{"formula": "β-As2Te3", "sg": "R-3m", "case": "2D sheet, 1-layer-thick film", "xc": "r2SCAN+D3(BJ)", "conduction-band effective mass [mₑ]": 0.08}
{"formula": "NaRuF6", "sg": "C2", "xc": "PBEsol", "net magnetic moment μ [μB per atom]": 0.38}
{"formula": "Zr2PdAl2", "sg": "P4/mbm", "case": "(100) surface, thickness t = 16.2 Å", "xc": "HSE06", "density of states N(E) averaged over approximately EF ± 0.2 eV [states/eV per atom]": 0.262}
{"formula": "LiBaSr3B3N6", "sg": "R-3m", "xc": "HSE12s", "remark": "doubtful: it includes the strain energy of another functional's geometry", "ΔH_mix relative to LiSr4B3N6 (Im-3m) and LiBa4B3N6 (Im-3m) [meV per atom]": -1.527}
{"formula": "ScPtAgIn", "sg": "F-43m", "case": "(110) surface, thickness t = 7.0 Å", "xc": "HSE06", "remark": "doubtful", "density of states N(E) averaged over approximately EF ± 0.2 eV [states/eV per atom]": 0.367}
{"formula": "MgLa12In3", "sg": "P4/mmm", "case": "hafnium replacing lanthanum (site 2 of 5), 4.17% Hf doping", "xc": "r²SCAN", "remark": "doubtful: the cells may differ in a second way, such as a distortion that only some of them made, so their differences needn't come from the stated change", "cell length a [Å]": 5.026, "unit-cell edge length c [Å]": 20.45, "average distance from the dopant site to its 12 nearest neighbors [Å]": 3.433, "change in cell volume per atom [%]": -2.019}
{"formula": "IrGe", "sg": "Pnma", "case": "(100) surface, thickness t = 8.3 Å", "xc": "PBEsol", "density of states N(E) averaged over approximately EF ± 0.2 eV [states/eV per atom]": 0.725}
{"formula": "CrMn2Pt", "sg": "P4/mmm", "case": "neutral chromium on the platinum site, supercell of 32 atoms", "xc": "PBEsol+DMFT", "long-time d-shell moment in the paramagnet (maximum over sites) [μ_B]": 3.938, "largest instantaneous d-shell magnetic moment [μ_B]": 4.098}
{"formula": "SrYAuSe3", "sg": "P2_1/m", "case": "(010) surface, thickness t = 6.1 Å", "xc": "PET-OMat-S (machine-learned potential)", "surface energy σ [J m⁻²]": 0.66}
{"formula": "TiTaO4", "sg": "P2_1/c", "xc": "r2SCAN+D3(BJ)", "density of states N(E) averaged over approximately EF ± 0.4 eV [states/eV per atom]": 0.222, "spin polarization near the Fermi level [%]": 79.72, "largest atomic spin magnetic moment [μ_B]": 0.694}
{"formula": "CdSiAs2", "sg": "P-4m2", "case": "aluminum replacing silicon, 1 of 8 replaced", "xc": "r²SCAN", "cell length a [Å]": 3.951, "unit-cell edge length c [Å]": 6.183, "average distance from the dopant site to its 4 nearest neighbors [Å]": 2.481, "change in cell volume per atom [%]": 0.448}
{"formula": "SnSeS", "sg": "Pc", "xc": "LDA", "conduction-band effective mass [mₑ]": 0.24}
{"formula": "PtFeO2", "sg": "R-3m", "xc": "r²SCAN", "net magnetic moment μ [μB per atom]": 1.19}
{"formula": "SrCuSn2", "case": "(001) surface slab, thickness ~9 Å, Pb replacing the outermost Sn atoms", "xc": "PBEsol", "calculated energy band gap [eV]": 0.00}
{"formula": "SnGe5", "sg": "P3m1", "case": "neutral Ge vacancy (site 3 of 10), 48-atom cell", "xc": "HSE06", "remark": "doubtful: the moment doesn't fit the electron count, so bands are partly filled on this k-mesh", "calculated energy gap between occupied and unoccupied states [eV]": 0.000, "net magnetic moment of the simulation cell (spin only) [μ_B]": 1.5, "largest atomic spin magnetic moment [μ_B]": 0.219}
{"formula": "La2Zn4SnGe3", "sg": "P-4m2", "case": "neutral B interstitial, 30-atom cell, from the pure elements", "xc": "optPBE-vdW", "remark": "doubtful: it includes the strain energy of another functional's geometry", "defect formation enthalpy ΔHf [eV]": 1.78}
{"formula": "CsInBr2", "sg": "C2/c", "xc": "r²SCAN", "average distance from Cs to its 6 nearest neighbors [Å]": 3.621}
{"formula": "Fe3GaAl", "sg": "R-3m", "case": "(10-11) surface, thickness t = 16.7 Å", "xc": "r²SCAN", "remark": "doubtful", "work function Φ [eV]": 4.34}
{"formula": "La5Ir2", "sg": "C2/c", "case": "(001) surface, thickness t = 10.9 Å", "xc": "MS1", "remark": "doubtful: it includes the strain energy of another functional's geometry", "surface energy σ [J m⁻²]": 0.92}
{"formula": "CaSn2O5", "sg": "Cmcm", "case": "neutral oxygen vacancy (4-fold site), supercell of 48 atoms", "xc": "DD-r2SCANH", "calculated energy gap between occupied and unoccupied states [eV]": 2.353}
{"formula": "NaInGe2O6 pyroxene", "case": "neutral sodium on the indium site, 40-atom host supercell, chemical potentials taken from the elemental phases", "xc": "r²SCAN", "defect formation enthalpy ΔHf [eV]": 4.93}
{"formula": "RbSrSb", "sg": "P4/nmm", "case": "(100) surface, thickness t = 8.4 Å", "xc": "TASK", "electron affinity (EA) [eV]": 0.75}
{"formula": "ScIn2CrS6", "sg": "R3", "case": "neutral chromium on the scandium site, supercell of 40 atoms", "xc": "CAM-B3LYP", "calculated maximum gap around the Fermi energy [eV]": 4.672, "calculated energy gap between occupied and unoccupied states [eV]": 4.672, "net magnetic moment of the simulation cell (spin only) [μ_B]": 15, "largest atomic spin magnetic moment [μ_B]": 3.011}
{"formula": "Mg3GeSi4N8", "sg": "C2", "case": "neutral Si vacancy (site 2 of 3), 32-atom cell, from the pure elements", "xc": "mBEEF", "remark": "doubtful: it includes the strain energy of another functional's geometry", "defect formation enthalpy ΔHf [eV]": 4.95}
{"formula": "Nb2Mo2CN3", "sg": "P2/m", "case": "(110) surface, thickness t = 10.2 Å", "xc": "PBEsol", "work function Φ [eV]": 3.78}
{"formula": "Sr2HfTe4", "sg": "Pbam", "case": "(010) surface, thickness t = 13.1 Å", "xc": "MVS", "E_vac − E_VBM [eV]": 4.91}
{"formula": "Hf3S2SeTe3", "sg": "Cm", "case": "2D sheet, 1-layer-thick film", "xc": "HSE06+D3(BJ)", "remark": "doubtful: it includes the strain energy of another functional's geometry", "ΔEf [eV/atom]": -1.19}
{"formula": "Cu2NiSnO4", "sg": "P2/m", "case": "magnesium replacing copper (site 1 of 2), 1 of 8 replaced", "xc": "r2SCAN+rVV10", "remark": "doubtful: the moment doesn't fit the electron count, so bands are partly filled on this k-mesh", "calculated maximum gap around the Fermi energy [eV]": 0.743, "calculated energy gap between occupied and unoccupied states [eV]": 0.000}
{"formula": "Mn8Si", "sg": "I4/mmm", "case": "neutral silicon on the manganese site (next to 11 Mn and 1 Si), supercell of 27 atoms", "xc": "r²SCAN", "remark": "doubtful", "mean radial displacement of the defect's first coordination shell (positive outward) [Å]": 0.023, "max. displacement of host atoms [Å]": 0.080}
{"formula": "MgZnS2", "sg": "P-4m2", "case": "antimony replacing sulfur, 1 of 16 replaced", "xc": "r²SCAN", "net magnetic moment of the simulation cell (spin only) [μ_B]": 1, "largest atomic spin magnetic moment [μ_B]": 0.304}
{"formula": "Rh2CuSi", "sg": "Fm-3m", "xc": "HISS", "density of states N(E) averaged over approximately EF ± 0.4 eV [states/eV per atom]": 0.233}
{"formula": "1T'-TaTe2", "case": "tin replacing tellurium (site 1 of 3), 2.78% Sn doping", "xc": "r2SCAN+D3(BJ)", "density of states N(E) averaged over approximately EF ± 0.4 eV [states/eV per atom]": 0.390}